We ran MACE-MPA-0 (machine-learned potential) on LuScMnFe3C4 (space group No. 5) and found that its highest zone-center phonon frequency of the computed cell is 764.3 cm^-1 and its alloy formation enthalpy from the F222 parent compounds LuScMn4C4 and LuScFe4C4 is 1.508 meV/atom.
When LiBa3SrBi3O12 (space group No. 166) is calculated with MACE-MPA-0+D3(BJ) (machine-learned potential), the highest zone-center phonon frequency of the computed cell is 688.0 cm^-1.
When KLiTa2O6 (space group R3) is calculated with DFT-LDA, the highest zone-center phonon frequency of the computed cell is 960.7 cm^-1.
When Mg2AgGaSeS3 (space group No. 8) is calculated with DFT (PBEsol), the highest zone-center phonon frequency of the computed cell is 352.2 cm^-1, the median optical transition energy E_med is 5.916 eV and the alloy formation enthalpy from the I-42m parent compounds Mg2AgGaS4 and Mg2AgGaSe4 is 3.396 meV/atom.
When Sn2Pb3HgSe6 (space group C2/m) is calculated with PET-MAD-S 1.6 (machine-learned potential), the highest zone-center phonon frequency of the computed cell is 146.3 cm^-1.
When Mg3ZnN (space group Pm-3m) is calculated with DFT (PBEsol), the highest zone-center phonon frequency of the computed cell is 505.2 cm^-1, the VRH Poisson's ratio is 0.217, the longitudinal acoustic velocity (polycrystalline average) is 6.619 km s⁻¹, the S-wave velocity of the polycrystalline material is 3.978 km s⁻¹ and the θ_D from elastic constants is 527.0 K.
When an ultrathin sheet of tungsten dioxydifluoride is calculated with SevenNet-0 (machine-learned potential) (remark: doubtful), the highest zone-center phonon frequency of the computed cell is 891.4 cm^-1.
When Mn4Ir2Rh4Pt2Al3Ga (space group No. 42) is calculated with SevenNet-0 (machine-learned potential), the highest zone-center phonon frequency of the computed cell is 271.3 cm^-1 and the alloy formation enthalpy from the P-4m2 parent compounds Mn2IrRh2PtAl2 and Mn2IrRh2PtGa2 is -0.797 meV/atom.
When KIBr (space group No. 12) is calculated with WC, the highest zone-center phonon frequency of the computed cell is 183.8 cm^-1.
We ran PET-OMat-S+D3(BJ) (machine-learned potential) on As2Te2S (space group No. 12) and found that its highest zone-center phonon frequency of the computed cell is 253.1 cm^-1 and its alloy formation enthalpy from the C2/m parent compounds As2Te3 and As2S3 is 38.26 meV/atom.
We ran DFT (PBEsol) on Cd2HgC3N6 (space group C2/m) and found that its highest zone-center phonon frequency of the computed cell is 2016 cm^-1.
When U2SO3Cl4 (space group No. 160) is calculated with rVV10, the highest zone-center phonon frequency of the computed cell is 939.8 cm^-1.